## W2As3 [C2/m, #12], nickel at the tungsten position (6-fold site), 1-in-12 replacement
MACE-MPA-0 (machine-learned potential) results
substitutional energy: 0.59 eV

## cubic magnesium silicide, selenium at the silicon position, 1-in-16 replacement
DFT-HSE06 results
remark: doubtful: it includes the strain energy of another functional's geometry
substitutional energy: -0.76 eV

## SrCaAuAg, (110)-oriented film, about 8 Å thick, with copper in place of the outermost silver
HISS results
computed bandgap energy: 0.00 eV

## RbLaSiC4N8 [I-4], neutral Si-on-C antisite, 30-atom cell, from the pure elements
DFT-r2SCAN results
energy of formation: 0.82 eV

## Rh [R-3m], (0001) surface, 6.5 Å film
r2SCAN+SOC results
surface formation energy: 2.12 J/m2

## AuCu5Sn4Bi2 [P3m1, #156]
optPBE-vdW results
density of states within about 0.4 eV of the Fermi energy: 0.415 states/eV per atom

## FePd2Zn [P4/mmm]
HSE12s results
computed bandgap energy: 0.00 eV

## ZrCoSi [P4/nmm], As substituting for Si, 1 in 8
DFT-PBEsol results
density of states within about 0.4 eV of the Fermi energy: 0.724 states/eV per atom

## Nb5Ir4Pd [P4/mmm], (101) surface, 11.2 Å film
DFT-HSE06 results
work function φ: 4.01 eV

## ZrTi2Co3Cu6 [Fmmm, #69]
PBEsol+DMFT results
largest long-lived d-shell local moment in the paramagnetic state: 0.075 Bohr magnetons
maximum instantaneous local moment of a d shell: 1.635 Bohr magnetons
mass enhancement m*/m: 1.150

## beta-Mn-type Mo3Al2C, cadmium at the molybdenum position, 1-in-12 replacement
DFT-r2SCAN results
density of states within about 0.4 eV of the Fermi energy: 0.554 states/eV per atom

## cesium copper tribromide (CsCuBr3) [C2221, #20], neutral vacancy on the copper sublattice, 40-atom supercell, elemental reference states
r2SCAN+D3(BJ) results
remark: doubtful: it includes the strain energy of another functional's geometry
energy of formation: 1.28 eV